DFT results

Mn2CO (space group No. 166) | PET-OMat-S (machine-learned potential) | elastic stiffness coefficient c$_{44}$: 54.40 GPa | Poisson's ratio (Hill): 0.292 | v$_L$ (polycrystal): 5.777 km/s | shear sound speed (polycrystalline): 3.128 km/s | Debye temperature (elastic): 476.4 K